{"compound": "Zr3Ir2 intermetallic", "space_group": "P-3m1", "method": "r2SCAN", "volume-normalised absorption cross-section of a small spherical particle in water over 400–700 nm [μm²/μm³]": 15, "volume-normalised absorption cross-section of a small spherical particle in water over 700–1350 nm [μm²/μm³]": 6.0}
{"compound": "CaNi6Sb4 (calcium nickel antimonide)", "space_group": "P-6m2", "method": "r2SCAN", "volume-normalised absorption cross-section of a small spherical particle in water over 400–700 nm [μm²/μm³]": 17, "volume-normalised absorption cross-section of a small spherical particle in water over 700–1350 nm [μm²/μm³]": 7.2}
{"compound": "Hf4AlC2S", "space_group": "P-6m2", "method": "r2SCAN", "volume-normalised absorption cross-section of a small spherical particle in water over 400–700 nm [μm²/μm³]": 16, "volume-normalised absorption cross-section of a small spherical particle in water over 700–1350 nm [μm²/μm³]": 5.4}
{"compound": "LaTiGe (lanthanum titanium germanide)", "space_group": "I4/mmm", "method": "r2SCAN", "volume-normalised absorption cross-section of a small spherical particle in water over 400–700 nm [μm²/μm³]": 14, "volume-normalised absorption cross-section of a small spherical particle in water over 700–1350 nm [μm²/μm³]": 5.1}
{"compound": "ScCuSi2 (scandium copper silicide)", "space_group": "Cmcm", "method": "r2SCAN", "volume-normalised absorption cross-section of a small spherical particle in water over 400–700 nm [μm²/μm³]": 13, "volume-normalised absorption cross-section of a small spherical particle in water over 700–1350 nm [μm²/μm³]": 4.3}
{"compound": "MgPd3H (magnesium palladium hydride)", "space_group": "Pm-3m", "method": "r2SCAN", "volume-normalised absorption cross-section of a small spherical particle in water over 400–700 nm [μm²/μm³]": 17, "volume-normalised absorption cross-section of a small spherical particle in water over 700–1350 nm [μm²/μm³]": 7.2}
{"compound": "YSc4Ga5 intermetallic", "space_group": "P4/mmm", "method": "r2SCAN", "volume-normalised absorption cross-section of a small spherical particle in water over 400–700 nm [μm²/μm³]": 13, "volume-normalised absorption cross-section of a small spherical particle in water over 700–1350 nm [μm²/μm³]": 3.5}
{"compound": "NbNi2P2 (niobium nickel phosphide)", "space_group": "P-3m1", "method": "r2SCAN", "volume-normalised absorption cross-section of a small spherical particle in water over 400–700 nm [μm²/μm³]": 13, "volume-normalised absorption cross-section of a small spherical particle in water over 700–1350 nm [μm²/μm³]": 4.8}